Calculated properties

Compound, Symmetry, Theory, Result
Li2VSiO5, P4/nmm, r2SCAN+U, theoretical density 3.21 g/cc; energy relative to the most stable decomposition products -5 meV/atom
aluminium metaborate, Imm2, r2SCAN, theoretical density 1.81 g/cc; energy relative to the most stable decomposition products 128 meV/atom; cohesive energy of the solid 6.55 eV atom⁻¹
BeSeO4, I-4, r2SCAN, theoretical density 3.27 g/cc; energy relative to the most stable decomposition products -63 meV/atom; cohesive energy of the solid 4.38 eV atom⁻¹
Ca2PtAu, Amm2, r2SCAN, theoretical density 8.20 g/cc; cohesive energy of the solid 4.24 eV atom⁻¹; total density of states (TDOS) at EF 0.34 per eV per atom